Formula  Case  Theory  Result
protonolysis reaction WHCl5(g) + H2(g) → WH2Cl4(g) + HCl(g)  -  ωB97X-D3(BJ)  W-H distance (new bond, first product) 1.66 Å; W-H Mayer BO (bond formed, product 1) 0.90; net atomic charge of W in the first product by Hirshfeld partitioning 0.48 e; H-Cl bond length in the second product (bond formed by the reaction) 1.28 Å; Mayer bond index for the H-Cl bond formed in the second product 0.99
transition state of the gas-phase protolysis WHCp2F + HF → WCp2F2 + H2  reaction path with 2S+1 = 1  ωB97X-D3(BJ)  length of the breaking W–H bond 1.67 Å; Mayer bond order of the scissile tungsten–hydrogen bond 0.85; length of the breaking H–F bond 2.10 Å; Mayer bond order of the scissile hydrogen–fluorine bond 0.00; bond-forming W···F distance 2.64 Å; Mayer bond order of the forming W-F bond 0.30